Calculated properties

According to DFT (LDA), the Rh-Ag-Cu compound RhAg₃Cu₄ [#10] (biaxial ε_∥ = +2.4%, (001) plane) has a density of states within about 0.2 eV of the Fermi level of 0.514 states/eV per atom.
At the LC-ωPBE level, the sodium barium cobalt hydride NaBaCoH₆ [#216] (shear strain of +1.12% between the [110] and [001] directions) shows a calculated band gap of 9.66 eV.
According to DFT (PBEsol), Fe5Ga2Si [I4/mmm] (-0.75% biaxial strain in the (001) plane) has a volume of 10.8 Å³/atom.
At the evGW0@PBEsol level, C₂N₂S₂Se [#62] (under 0.5 GPa) shows a calculated band gap of 4.17 eV.
At the SevenNet-0 (machine-learned potential) level, the Mn-Co-Zn compound Mn₂Co₃Zn [#164] shows a volume of 11.8 Å³/atom.
According to DFT (r2SCAN), the indium telluride In₇Te₁₀ [#155] (under 6 GPa) has a change in volume of -17.50 %.
According to DFT (r2SCAN), Ti5Co3 [P4/mmm] (at 12 GPa) has a magnetic moment of 0.23 μB/atom.
At the MACE-MPA-0 (machine-learned potential) level, HfTiNb2Si4 [Pmmm] shows a formation energy of -0.42 eV/atom.
At the TASK level, the copper tin antimonide CuSnSb₂ [#122] (biaxial ε_∥ = +1.5%, (001) plane) shows a calculated band gap of 0.00 eV.
According to DFT (r2SCAN), Cd₇S₅SeTe [#160] has a lattice constant a of 3.937 Å, a lattice constant c of 68.11 Å, a density of 6.287 g/cm³ and a mean distance to the nearest neighbour of 2.764 Å.
According to hybrid DFT (HSE06), the Fe-Co-Ga compound FeCoGa [#194] has a density of states within about 0.2 eV of the Fermi level of 0.312 states/eV per atom, a spin polarisation near the Fermi level of -32.40 % and a largest spin moment on one atom of 3.064 μB.
According to DFT (r2SCAN), Pt₂SSe [#123] has a lattice constant a of 3.634 Å, a lattice constant c of 5.157 Å, a density of 12.22 g/cm³ and a mean distance to the nearest neighbour of 2.569 Å.
At the DFT (r2SCAN) level, RbCrI3 [C2/m] (spins alternating (001) planes) (remark: doubtful: it includes the strain energy of another functional's geometry) shows an energy relative to the ferromagnetic start of -17.31 meV per Cr atom.
At the hybrid DFT (HSE06) level, ScCr2Ge2 [I4/mmm] shows a lowest optical phonon at the zone centre (negative if imaginary) of 85.29 cm⁻¹.
According to DFT (r2SCAN), the Cs-Li-Tl-Bi compound CsLiTlBi [#160] has a formation energy of -0.46 eV/atom.
According to DFT (PBEsol), the Ta-V-Pd compound Ta₄VPd [#38] (ε = +3% along [100], all other strain components zero) has a density of states within about 0.2 eV of the Fermi level of 0.971 states/eV per atom, an energy relative to the unstrained cell of 12.46 meV/atom and a uniaxial stress, positive in tension of 7.971 GPa.